At the PBEsol on r²SCAN geometries level, Sb dissolved interstitially in amorphous silicon nitride SiN:H with 20% H (charge state q = 0, lowest-energy site per supercell, averaged over supercells) (remark: not checked against measurements; the glass is a bond-switching model) shows a solution energy with bulk antimony as the reference state of 1.92 eV and a solution energy (atomic Sb reference) of -1.18 eV.
At the DD-PBE0 on r²SCAN geometries level, interstitial Mo in amorphous SiBCN containing 8% H (q = +4, midgap Fermi level, mean over the most stable site in each supercell) (remark: not checked against measurements; the glass is a bond-switching model; the guest binds to a flaw of the glass in some cells; the glass settled further in some cells; this method may prefer other sites) shows a solution energy (atomic Mo reference) of -0.12 eV.
According to PBEsol on r²SCAN geometries, Si in an interstitial position (Siᵢ) in TiC (titanium carbide) (#225) (remark: not checked against measurements) has an impurity formation energy of Si with μ_Si = E_bulk(Si) of 5.24 eV.
According to r2SCAN, Ti on Si's site in CoSi2 (Fm-3m) (rich limits set by the pure elements or spontaneous vacancies, ignoring other compounds) (remark: not checked against measurements) has a dissolution energy of Ti from bulk Ti (Co-rich) of -0.73 eV and a dissolution energy of Ti from bulk Ti (Si-rich) of -0.12 eV.
According to r2SCAN, Ir interstitial in carbon-doped oxide (SiCOH) with CH3:Si = 2:3 (q = +1, midgap Fermi level, mean over the most stable site in each supercell) (remark: not checked against measurements; the glass is a bond-switching model) has a solution energy with bulk iridium as the reference state of 4.38 eV and a solution energy (atomic Ir reference) of -2.72 eV.
At the RPBE on rescaled r²SCAN geometries level, C trapped at a vacancy of Ru in Ru-Al compound RuAl (#221) (C adjacent to 2 Al and 3 Ru, E_f(vacancy) included, reference states: C(diamond) for the solute, pure Ru for the removed atom) (remark: not checked against measurements; a site further from the vacancy may bind it more) shows an E_sol (no ZPE) of 2.77 eV.
At the optB86b-vdW on r²SCAN geometries level, Ni at the N position (NiN) in ZrN (zirconium nitride) (#225) (remark: not checked against measurements) shows an E_sol(Ni) vs. bulk Ni and N₂ of 4.83 eV.
According to optB86b-vdW on r²SCAN geometries, Ag at the C position (AgC) in WC (tungsten carbide) (#187) (chemical potentials bounded by the elemental phases or spontaneous vacancy formation, competing compounds not considered) (remark: not checked against measurements) has a dissolution energy of Ag from bulk Ag (W-rich) of 9.46 eV and a dissolution energy of Ag from bulk Ag (C-rich) of 9.95 eV.
At the RPBE on r²SCAN geometries level, interstitial Ti in amorphous Ta₅₀C₂₅N₂₅ (initially placed in the largest voids and relaxed, averaged over sites) (remark: not checked against measurements; a learned potential made the glass; the glass settled further at some sites) shows a solution energy with bulk titanium as the reference state of -1.19 eV.
According to RPBE on r²SCAN geometries, Mn at the Ta position (MnTa) in TaSi₂ (tantalum silicide) (#180) (chemical potentials bounded by the elemental phases or spontaneous vacancy formation, competing compounds not considered) (remark: not checked against measurements) has a dissolution energy of Mn from bulk Mn (Ta-rich) of 1.25 eV and a dissolution energy of Mn from bulk Mn (Si-rich) of -0.08 eV.
At the r2SCAN level, interstitial H in Re (P63/mmc) (most stable site, H next to 6 Re, H taken from H2 gas) shows an E_sol (no ZPE) of 0.12 eV and a ZPE-corrected solution energy of 0.15 eV.
At the r²SCAN+rVV10 on rescaled r²SCAN geometries level, B trapped at a vacancy of Si in WSi2 (I4/mmm) (B next to 5 Si and 5 W, including the vacancy's formation, B taken from B2H6 with release of H2, removed Si referred to the pure element) (remark: not checked against measurements; vacancy energies converge slowly with the cell's size in this crystal) shows an E_sol (no ZPE) of 1.51 eV and a ZPE-corrected solution energy (ZPE from r2SCAN) of 1.13 eV.
According to HSE06 on r²SCAN geometries, interstitial Cu in amorphous SiBCN containing 8% H (q = -1, midgap Fermi level, mean over the most stable site in each supercell) (remark: not checked against measurements; the glass is a bond-switching model; the guest binds to a flaw of the glass in some cells; the glass settled further in some cells) has a solution energy (atomic Cu reference) of -2.87 eV.
At the PBE0-D3(BJ) on r²SCAN+rVV10 geometries level, one Kr atom in HfSiO₄ with an amorphous structure (guest in the most stable position of one cell, its centre 3.32 Å from the nearest atom of the empty glass, nearest guest–host pair Kr–O at 3.38 Å) (remark: not checked against measurements; a learned potential made the glass) shows a solution energy (relative to the free gas, negative if bound) of -0.36 eV.
At the optB86b-vdW on r²SCAN geometries level, Cu at the Si position (CuSi) in Ti₅Si₃ (titanium silicide) (#193) (remark: not checked against measurements) shows a Cu impurity formation energy, referenced to bulk Cu and bulk Si of 2.13 eV.
According to RPBE on rescaled r²SCAN geometries, H trapped at a vacancy of Ti in RuTi (Pm-3m) (H next to 2 Ru and 2 Ti, including the vacancy's formation, H taken from H2 gas, removed Ti referred to the pure element) (remark: not checked against measurements; it has a very soft mode at the vacancy, so its vibrations are rough) has a ZPE-corrected solution energy (ZPE from r2SCAN) of 3.17 eV.
According to PBE0-D3(BJ) on r²SCAN+rVV10 geometries, one He atom in hydrogenated amorphous carbon (a-C:H) with 36% H (modelled as C96H54) (at one cell's lowest site, centred 2.92 Å from the nearest atom of the undisturbed glass, closest contact He to H 2.92 Å) (remark: not checked against measurements; the glass is a bond-switching model) has a solution energy (relative to the free gas, negative if bound) of -0.05 eV.
At the r2SCAN level, interstitial Cu in amorphous MgAl₂O₄ (q = -1, midgap Fermi level, mean over the most stable site in each supercell) (remark: not checked against measurements; a learned potential made the glass) shows a solution energy with bulk copper as the reference state of 4.04 eV and a solution energy (atomic Cu reference) of 0.14 eV.
According to PBEsol on rescaled r²SCAN geometries, N trapped at a vacancy of Ti in Ti-Al compound TiAl₃ (#139) (N coordination: 4 Al + 1 Ti, vacancy E_f included, N ref.: NH₃ with H₂ evolved, Ti ref.: pure element) (remark: not checked against measurements) has an E_sol (no ZPE) of 2.73 eV and a ZPE-corrected solution energy (ZPE from r2SCAN) of 2.30 eV.
At the PBEsol on r²SCAN geometries level, Ge at the Ni position (GeNi) in NiSi (nickel silicide) (#62) (chemical potentials bounded by the elemental phases or spontaneous vacancy formation, competing compounds not considered) (remark: not checked against measurements) shows a dissolution energy of Ge from bulk Ge (Ni-rich) of 3.38 eV and a dissolution energy of Ge from bulk Ge (Si-rich) of 2.19 eV.
At the PBE0-D3(BJ) on r²SCAN+rVV10 geometries level, one triplet O2 molecule in borophosphosilicate glass with three B and two P to 14 Si (modelled as Si28B6P4O75) (at one cell's lowest site, centred 2.84 Å from the nearest atom of the undisturbed glass, closest contact O to O 2.89 Å) (remark: not checked against measurements; the glass is a bond-switching model; the search can miss sites where the gas takes an electron or reacts) shows a solution energy (relative to the free gas, negative if bound) of -0.17 eV.
According to PBEsol on rescaled r²SCAN geometries, O in an interstitial position (Oᵢ) in Ru-Al compound Ru₂Al₃ (#139) (ground-state site, O source gas: O₂) (remark: not checked against measurements) has an E_sol (no ZPE) of -1.24 eV and a ZPE-corrected solution energy (ZPE from r2SCAN) of -1.19 eV.
At the rev-vdW-DF2 on r²SCAN+rVV10 geometries level, one H2O molecule in HfO₂ with an amorphous structure (guest in the most stable position of one cell, its centre 2.08 Å from the nearest atom of the empty glass, nearest guest–host pair H–O at 1.43 Å) (remark: not checked against measurements; a learned potential made the glass; bonds of the glass change; for the intact gas, which may also react with the glass) shows a solution energy (relative to the free gas, negative if bound) of -0.65 eV.
At the rev-vdW-DF2 on r²SCAN+rVV10 geometries level, one N2 molecule in a-Si:H with 10 at.% H (H₁₂Si₁₀₈ model) (guest in the most stable position of one cell, its centre 2.22 Å from the nearest atom of the empty glass, nearest guest–host pair N–H at 2.42 Å) (remark: not checked against measurements; a learned potential made the glass; for the intact gas, which may also react with the glass) shows a solution energy (relative to the free gas, negative if bound) of 0.17 eV.
According to PBEsol on r²SCAN geometries, an extra Co atom in borosilicate glass with four B to 15 Si (charge state q = 0, lowest-energy site per supercell, averaged over supercells) (remark: not checked against measurements; the glass is a bond-switching model; this method may prefer other sites) has a solution energy with bulk cobalt as the reference state of 4.14 eV and a solution energy (atomic Co reference) of -1.69 eV.
At the r2SCAN level, interstitial Li in amorphous Ru₅₀Ta₅₀ (initially placed in the largest voids and relaxed, averaged over sites) (remark: not checked against measurements; a learned potential made the glass) shows a solution energy with bulk lithium as the reference state of 0.92 eV.
According to r²SCAN+rVV10 on r²SCAN geometries, an extra Al atom in amorphous Al3O3N (charge +3, Fermi level at mid-gap, mean over cells' lowest sites) (remark: not checked against measurements; a learned potential made the glass; the glass settled further in some cells) has a solution energy with bulk aluminum as the reference state of -0.72 eV and a solution energy (atomic Al reference) of -4.46 eV.
At the HSE06 on r²SCAN geometries level, an extra Bi atom in organosilicate low-k glass (SiCOH) with one methyl group bonded to each Si (q = -1, midgap Fermi level, mean over the most stable site in each supercell) (remark: not checked against measurements; the glass is a bond-switching model) shows a solution energy (atomic Bi reference) of 2.04 eV.
At the r²SCAN on r²SCAN+rVV10 geometries level, one HCl molecule in a-SiCN:H with 39 at.% H (modeled as Si₃₆N₂₂C₂₈H₅₄) (guest in the most stable position of one cell, its centre 2.37 Å from the nearest atom of the empty glass, nearest guest–host pair H–N at 2.00 Å) (remark: not checked against measurements; the glass is a bond-switching model; for the intact gas, which may also react with the glass) shows a solution energy (relative to the free gas, negative if bound) of -0.11 eV.
At the HSE06 on r²SCAN geometries level, interstitial Cu in OH-containing a-SiO₂ at one OH group per six Si (q = +2, midgap Fermi level, mean over the most stable site in each supercell) (remark: not checked against measurements; the glass is a bond-switching model) shows a solution energy (atomic Cu reference) of 0.23 eV.
According to r2SCAN, H trapped at a vacancy of O in RuO₂ (ruthenium oxide) (#136) (H coordination: 3 Ru + 1 O, incl. E_f of the O vacancy, μ_H from H₂(g), μ_O from elemental O) (remark: not checked against measurements; run without spin, though r2SCAN would give the crystal moments) has an E_sol (no ZPE) of 2.60 eV and a ZPE-corrected solution energy of 2.65 eV.
According to PBEsol on r²SCAN geometries, interstitial La in amorphous TiO₂ (q = +3, midgap Fermi level, mean over the most stable site in each supercell) (remark: not checked against measurements; a learned potential made the glass) has a solution energy with bulk lanthanum as the reference state of -8.70 eV and a solution energy (atomic La reference) of -13.44 eV.